Simulation summary

Within PBE, ordered Ta₀.₅Nb₀.₅PO₅ (Pm) is found to have a mean bond length between the P site and its 5 nearest neighbours of 1.719 angstrom.